DFT results

## SiRu2O6 in P-31m, trigonal
DFT (LDA) results
electronic DOS in a window of about ±0.2 eV centered on the Fermi energy: 0.747 states/eV per atom
largest on-site spin moment: 0.000 μ_B

## GaPbIO6 in P312, trigonal, under biaxial strain of +1% in the (0001) plane
G0W0+BSE results
lowest direct exciton binding energy: 0.518 eV
energy of the first bright exciton: 4.168 eV
real part of the complex refractive index at 589 nm with excitonic effects: 2.025

## NbIr2Cu in P4/mmm, tetragonal
DFT (LDA) results
remark: without LO-TO splitting
highest-frequency Γ mode without LO–TO splitting: 221 1/cm

## HfRuFeGe in F-43m, cubic
hybrid DFT (HSE06) results
theoretical band-gap energy: 1.27 eV

## Ta3HfC4 in Pmmm
hybrid DFT (HSE06) results
bulk modulus B: 324 GPa

## In2Ga3AlP6 in P-4m2, tetragonal
LAK results
remark: doubtful: it includes the strain energy of another functional's geometry
formation enthalpy: -0.54 eV/atom

## Ba2SrCaAg in P4/mmm, tetragonal
PET-OMat-S (machine-learned potential) results
second-order elastic constant C44: 7.69 GPa
polycrystalline Poisson's ratio ν (Hill average): 0.278
polycrystalline P-wave velocity: 2.685 km/s
speed of sound (shear waves, polycrystal): 1.489 km/s
Debye temperature (elastic): 132.5 K

## CuInGa4Te8 in P-42m, tetragonal
DFT-PBEsol results
remark: without LO-TO splitting
highest-frequency Γ mode without LO–TO splitting: 230 1/cm

## Al4NP3 in Amm2, orthorhombic
GFN1-xTB (tight binding) results
volume per atom: 19.4 A^3/atom

## HfMoS2Te2 in P-6m2, hexagonal
hybrid DFT (HSE06) results
theoretical band-gap energy: 0.00 eV

## V4GaGe in P4/mmm, tetragonal, under biaxial strain of +2% in the (001) plane
WC results
electronic DOS in a window of about ±0.2 eV centered on the Fermi energy: 0.861 states/eV per atom

## Ti2YS in R3m, rhombohedral
DFT (r2SCAN) results
volume per atom: 20.4 A^3/atom

## hcp Ca
DFT (LDA) results
speed of sound (shear waves, polycrystal): 2.428 km/s
Debye temperature (elastic): 238.9 K
lab value: Ca (fcc, Fm-3m): Debye temperature = 230 K (low-temperature value); Ca (α (Cu type, fcc), Fm-3m): transverse speed of sound = 2210 m/s, or 2.21 km/s

## AlGa4As5 in R3m, rhombohedral
DFT-PBEsol results
theoretical band-gap energy: 0.59 eV
lab value: Al0.2Ga0.8As (alloy, F-43m): band gap = 1.76 eV (film, low temperature, -400 mV bias, photocurrent onset)

## Pd5SnP in P4/mmm, tetragonal
optB88-vdW results
electronic DOS in a window of about ±0.2 eV centered on the Fermi energy: 0.463 states/eV per atom

## Cd3HgZn3Se7 in R3m, rhombohedral
SCAN+rVV10 results
remark: doubtful: it includes the strain energy of another functional's geometry
formation enthalpy: -0.61 eV/atom